Calculated properties

Q: What does DFT (PBEsol) give for a nanosheet of FeGa2S4 (+1.5% equibiaxial in-plane strain)?
A: The calculated E_gap is 0.00 eV.